First-principles data

N diffusion along the Σ11 (113)[1-10] symmetric tilt grain boundary in bcc Mo / DFT (r2SCAN) (remark: this method missed its lab check) / activation energy including any defect formation (along [1-10]): 1.31 eV / activation energy including any defect formation (along [33-2]): 3.35 eV / activation energy in the easiest direction minus the bulk's: 0.52 eV / activation energy in the easiest direction minus the bulk's, plus the segregation energy: -2.01 eV
boron diffusion along the coincidence-site-lattice interface between iridium (111) and nitrogen-terminated TiN(111), 16:13 heterointerface supercell, azimuthal angle 13.9°, misfit strain of 0.8% and 0.8% accommodated in TiN / RPBE (remark: the same calculation in r2SCAN missed its lab check; an idealized interface) / activation energy including any defect formation (along [-101]): 1.52 eV / activation energy including any defect formation (along [1-21]): 1.52 eV / activation energy in the easiest direction minus the bulk's: -0.74 eV / activation energy in the easiest direction minus the bulk's, plus the segregation energy: -2.21 eV
Mg diffusion along the Σ3(112)[1-10] symmetric tilt GB in fcc Al / DFT (r2SCAN) (remark: this method missed its lab check) / activation energy including any defect formation (along [1-10]): 0.94 eV / activation energy including any defect formation (along [11-1]): 1.27 eV
Mn diffusion along the Σ5 (001) twist grain boundary in fcc Cu / DFT (PBEsol) (remark: the same calculation in r2SCAN missed its lab check; may depend on the cell's width) / activation energy including any defect formation (along [-130]): 1.02 eV / activation energy in the easiest direction minus the bulk's: -1.02 eV / activation energy in the easiest direction minus the bulk's, plus the segregation energy: -1.16 eV
C transport along the (20-21)/[1-210] symmetric tilt grain boundary in hexagonal close-packed Ru / RPBE (remark: the same calculation in r2SCAN missed its lab check) / activation energy including any defect formation (along [1-210]): 0.84 eV / activation energy including any defect formation (along [10-1-4]): 2.40 eV / activation energy in the easiest direction minus the bulk's: -0.56 eV / activation energy in the easiest direction minus the bulk's, plus the segregation energy: -1.70 eV
sulfur diffusion along the coincidence-site-lattice interface between rhodium (111) and nitrogen-terminated TiN(111), 16:13 heterointerface supercell, azimuthal angle 13.9°, misfit strain of -0.4% and -0.4% accommodated in TiN / RPBE (remark: the same calculation in r2SCAN missed its lab check; an idealized interface) / activation energy including any defect formation (along [-101]): 1.36 eV / activation energy including any defect formation (along [1-21]): 1.36 eV / activation energy in the easiest direction minus the bulk's: -0.72 eV / activation energy in the easiest direction minus the bulk's, plus the segregation energy: -2.04 eV
O diffusion along the coincidence interface of W(001) with TiN(001), 8:9 heterointerface supercell, azimuthal angle 45°, misfit strain of -0.2% and -0.2% accommodated in TiN / RPBE (remark: the same calculation in r2SCAN missed its lab check; an idealized interface) / activation energy including any defect formation (along [010]): 1.58 eV / activation energy including any defect formation (along [-100]): 1.58 eV / activation energy in the easiest direction minus the bulk's: 1.37 eV / activation energy in the easiest direction minus the bulk's, plus the segregation energy: -2.27 eV
Sb diffusion along the coincidence-site-lattice interface between Rh(111) and Al-terminated α-Al2O3(0001), 3:1 heterointerface supercell, azimuthal angle 30°, misfit strain of -2.2% and -2.2% accommodated in Al2O3 / RPBE (remark: the same calculation in r2SCAN missed its lab check; an idealized interface; the cell's two interfaces act on each other across the thin layer) / activation energy including any defect formation (along [-101]): 2.14 eV / activation energy including any defect formation (along [1-21]): 2.14 eV / activation energy in the easiest direction minus the bulk's: -0.97 eV / activation energy in the easiest direction minus the bulk's, plus the segregation energy: -1.91 eV